Calculated properties

dissociative ionization of gaseous BiOCl into BiO + Cl⁺ + 2 e⁻ by electron impact | B2GP-PLYP-D3(BJ)//ωB97X-D3(BJ) (remark: not checked against measurements) | thermochemical threshold energy at 0 K: 15.71 eV
the gas-phase dissociative ionization e⁻ + Zr(NMe2)2(OH) → Zr(NMe2)(OH)⁺ + NMe2 + 2 e⁻ | r²SCAN-D4//ωB97X-D3(BJ) (remark: not checked against measurements) | thermochemical threshold energy at 0 K: 9.39 eV
gas-phase reaction e + In(OH)3 → OH⁺ + In(OH)2 + 2e | ωB97M-V//ωB97X-D3(BJ) (remark: not checked against measurements) | thermochemical threshold energy at 0 K: 16.50 eV
the gas-phase dissociative ionization e⁻ + Zr(CH2tBu)Cl3 → ZrCl3 + CH2tBu⁺ (rearranged) + 2 e⁻ | r²SCAN-D4//ωB97X-D3(BJ) (remark: not checked against measurements) | thermochemical threshold energy at 0 K: 9.19 eV
loss of F⁻ from SnFI on gas-phase electron attachment to leave neutral SnI | PBE0-D3(BJ)//ωB97X-D3(BJ) (remark: not checked against measurements) | thermochemical threshold energy at 0 K: 1.61 eV
the gas-phase ion-pair formation e⁻ + AlMe2(OCH2CF3) → AlMe2⁺ + OCH2CF3⁻ + e⁻ | r²SCAN-D4//ωB97X-D3(BJ) (remark: not checked against measurements) | thermochemical threshold energy at 0 K: 8.82 eV
the gas-phase dissociative ionization e⁻ + SiI(OMe) → SiI⁺ + OCH3 + 2 e⁻ | ωB97M-V//ωB97X-D3(BJ) (remark: not checked against measurements) | thermochemical threshold energy at 0 K: 11.79 eV
gas-phase dissociative ionization e⁻ + TiCp(NMe2) → Ti(NMe2) + Cp⁺ + 2 e⁻ | B2GP-PLYP-D3(BJ)//ωB97X-D3(BJ) (remark: not checked against measurements; a ground state's spin is unsure) | thermochemical threshold energy at 0 K: 12.64 eV
BH(NH2)⁻ formation by electron attachment to gas-phase BH2(NH2) with loss of a neutral hydrogen atom | r²SCAN-D4//ωB97X-D3(BJ) (remark: not checked against measurements) | thermochemical threshold energy at 0 K: 4.61 eV
the gas-phase dissociative electron attachment e⁻ + Cu(nacnac)(NH3) → Cu(NH3)⁻ + nacnac, nacnac: N,N'-dimethyl-2,4-pentanediiminato | B2GP-PLYP-D3(BJ)//ωB97X-D3(BJ) (remark: not checked against measurements; spin-contaminated) | thermochemical threshold energy at 0 K: 3.74 eV
dissociative electron capture by Mo(CO) in the gas phase to form Mo⁻ and CO | B2GP-PLYP-D3(BJ)//ωB97X-D3(BJ) (remark: not checked against measurements) | thermochemical threshold energy at 0 K: -0.13 eV
gas-phase ion-pair dissociation e⁻ + MgI(NH2) → Mg(NH2)⁺ + I⁻ + e⁻ | CCSD(T)//ωB97X-D3(BJ) (remark: not checked against measurements) | thermochemical threshold energy at 0 K: 7.63 eV